[HSE06] Ca4Ga4Al2O12(O2) in Cm, #8: enthalpy of formation = -2.52 eV per atom
[r²SCAN] Hf3Pb2CN in P21/m: enthalpy of formation = -0.90 eV per atom
[r²SCAN] Ta8Si4BiSb3 in I422, #97: enthalpy of formation = 0.34 eV per atom
[HSE06+D3] Cd2GeS4 in I-4, #82: enthalpy of formation = -0.60 eV per atom
[r²SCAN] periclase (MgO): enthalpy of formation = -3.00 eV per atom; vs experimental value: formation enthalpy = -143.84 kcal/mol (periclase)
[r2SCAN+U] CuV2O6 in C2/c: enthalpy of formation = -1.99 eV per atom
[r²SCAN] Pd15B2 in P3, #143: enthalpy of formation = -0.13 eV per atom
[r2SCAN+rVV10] RhBi3 in Pnma, #62: enthalpy of formation = -0.13 eV per atom
[r²SCAN] FePdP in P-62m, #189: enthalpy of formation = -0.39 eV per atom
[r²SCAN] NiRh3Pt2 in P4/mmm, #123: enthalpy of formation = -0.05 eV per atom
[r²SCAN] Rh in Fm-3m, #225: enthalpy of formation = 0.00 eV per atom
[HSE06] MgZnTeSe in R3m, #160: enthalpy of formation = -1.01 eV per atom
[r²SCAN] In2HfO5 in Pnma, #62: enthalpy of formation = -2.47 eV per atom
[LDA] ScCu4P2 in P42/mnm, #136: enthalpy of formation = -0.57 eV per atom
[r²SCAN] BaHfSi3O9 in P63, #173: enthalpy of formation = -3.29 eV per atom
[r²SCAN] CoAlO3 in P21/c: enthalpy of formation = -2.30 eV per atom
[r²SCAN] Sc2CuAl in Fm-3m, #225: enthalpy of formation = -0.35 eV per atom
[HSE06] CuMg2O3 in C2/m, #12: enthalpy of formation = -2.06 eV per atom
[r2SCAN+rVV10] RuSbS in P1, #1, non-spin-polarized: enthalpy of formation = -0.21 eV per atom
[r2SCAN+rVV10] InGa3Te4 in I422, #97: enthalpy of formation = -0.29 eV per atom
[r²SCAN] Sc6CrO12 in R-3: enthalpy of formation = -3.33 eV per atom
[r²SCAN] SnGeTe2 in P21/c: enthalpy of formation = -0.12 eV per atom
[r2SCAN+rVV10] Mg2Sc4Te7Se in R3m, #160, non-spin-polarized: enthalpy of formation = -1.37 eV per atom
[r²SCAN] CuMo2N3 in P-6m2, #187: enthalpy of formation = -0.42 eV per atom
[r2SCAN+rVV10] Hf2Co2SnTe in P-4m2, #115: enthalpy of formation = -0.59 eV per atom
[r2SCAN+rVV10] K3(N3)S in Pnma: enthalpy of formation = -0.58 eV per atom
[r²SCAN] SrYMgTaO6 in P21, #4: enthalpy of formation = -3.40 eV per atom
[r2SCAN+U] Cu3Ge2Nb2O12 in Pn-3: enthalpy of formation = -1.94 eV per atom
[r²SCAN] Zr6Sn3C4 in P63/mmc, #194: enthalpy of formation = -0.84 eV per atom
[r²SCAN] ThMn7Pt24 in P4/mmm, #123: enthalpy of formation = -0.48 eV per atom
[OFR2] L10 NiPt: enthalpy of formation = -0.10 eV per atom; vs experimental value: Pt0.5Ni0.5 (alloy, Fm-3m): formation enthalpy = -9.264 kJ/mol (298 K, solid solution, from solid Pt and Ni)
[r²SCAN] Cs3BS3 in P21/c, #14: enthalpy of formation = -1.25 eV per atom